Q: What does LDA give for Al2SbBi (space group I-42d)?
A: The ΔE_f is 0.0 eV per atom.